First-principles data

* SrCuBi (R3m, #160): DFT (PBEsol) density of states within about 0.4 eV of the Fermi energy 0.215 states/eV per atom